r2SCAN+rVV10 gives cubic KBr (100) with a chalcopyrite-type CuPN2 (101) overlayer a work of separation W_sep of 0.683 J m-2, a shortest film–substrate distance of 2.37 angstrom and a potential step due to the interface dipole of 1.36 eV.
r2SCAN+rVV10 predicts that I4/mmm CsAuCl3(112) on I-42d CuGaS2(110) has a work of separation W_sep of 0.441 J m-2, a shortest film–substrate distance of 2.34 angstrom and a potential step due to the interface dipole of 0.299 eV.
r2SCAN+rVV10 predicts that P4/mmm NbIr(100) on P-3m1 HfTe2(0001) has a work of separation W_sep of 1.59 J m-2, a shortest film–substrate distance of 2.81 angstrom and an interfacial contact potential of -0.972 eV.
r2SCAN+rVV10 gives Pnma GeSe(100) on C2/m Lu2Si2O7(010) a work of separation W_sep of 0.712 J m-2, a shortest film–substrate distance of 1.94 angstrom and a potential step due to the interface dipole of 1.32 eV.
r2SCAN+rVV10 gives trigonal MgAl2C2 (10-11) with a tetragonal CoSn2 (101) overlayer, fit 2 (remark: this method failed a lab check: work of separation) a work of separation W_sep of 0.893 J m-2.
r2SCAN+rVV10 gives tetragonal SnO2 (100) with a cubic AlP (110) overlayer, fit 2 a work of separation W_sep of 1.59 J m-2, a shortest film–substrate distance of 1.65 angstrom and a potential step due to the interface dipole of -0.815 eV.
r2SCAN+rVV10 predicts that monoclinic Bi2O3 (010) with an A15 Nb3Au (100) overlayer (remark: this method failed a lab check: work of separation) has a work of separation W_sep of 1.98 J m-2.
r2SCAN+rVV10 gives tetragonal BaCu2O2 (100) with an orthorhombic LaInO3 (110) overlayer a work of separation W_sep of 1.27 J m-2, a shortest film–substrate distance of 1.82 angstrom and a potential step due to the interface dipole of 0.169 eV.